{"compound": "ordered Pd4Te0.5S0.5", "space_group": "P-4", "method": "PET-MAD-S 1.6 (machine-learned potential)", "transverse speed of sound in a polycrystal [km/s]": 1.871, "elastic Debye temperature [K]": 248.9}
{"compound": "ZnIn3PTe2Se2", "space_group": "P1", "method": "PET-MAD-S 1.6 (machine-learned potential)", "transverse speed of sound in a polycrystal [km/s]": 1.931, "elastic Debye temperature [K]": 206.3}
{"compound": "Mn5CoPt2", "space_group": "I4/mmm", "method": "SevenNet-l3i5 (machine-learned potential)", "transverse speed of sound in a polycrystal [km/s]": 2.479, "elastic Debye temperature [K]": 355.9}
{"compound": "GdIr3Pt2", "space_group": "P6/mmm", "method": "r2SCAN meta-GGA", "transverse speed of sound in a polycrystal [km/s]": 2.404, "elastic Debye temperature [K]": 307.8}